crystal, space group, theory, bulk elastic modulus [GPa]
CrFe4 intermetallic, I4/mmm, DFT-PBEsol, 223
Sr2TeH2, I4/mmm, DFT-PBEsol, 39
AlGa3PSb3, R3m, MACE-MPA-0 (machine-learned potential), 53
Al2InBAs4, P3m1, DFT-PBEsol, 73